DFT results

compound & system & method & remark & stable charge with the Fermi level at the VBM of Si [e] & stable charge with the Fermi level at the CBM of Si [e] \\
\hline
regular Si-Si bond near the Si$_4$O$_5$N$_2$/Si(001) interface with an N atom added & at a depth of 0.1 Å in amorphous Si$_4$O$_5$N$_2$ from interface 2 & TASK & one site in one model; shallow levels aren't counted; the defect moves or rebonds away from this site & 0.00 & -1 \\